Calculated properties

According to r2SCAN+rVV10, a surface O atom (bonded to 2 Si, and to Al of the adsorbate; 0.1 Å above the adsorbate-free surface's top heavy atom) beside intact adsorbed AlMe2(OiPr) on siloxane-terminated α-quartz SiO<sub>2</sub>(0001) surface (coverage 0.70 per nm²) has a shortest bond length O-Si of 1.65 Å, a longest bond length O-Si of 1.71 Å and a bond length O-Al (to the adsorbate) of 1.96 Å.
At the r2SCAN+rVV10 level, an O atom (bonded to 2 Si and Ti of the surface) of reacted Mo(CO)6 (split into C6MoO5 (on Si and Ti) and O (on Si and Ti)) on clean C54-TiSi<sub>2</sub>(001) slab (coverage 0.64 per nm²) (remark: the thin slab distorts; the surface is metastable, as it has a lower form; other products may be lower) shows a shortest bond length O-Si (to the surface) of 1.75 Å, a longest bond length O-Si (to the surface) of 1.76 Å, a bond length O-Ti (to the surface) of 2.17 Å and a height above the adsorbate-free surface's top heavy atom of 0.8 Å.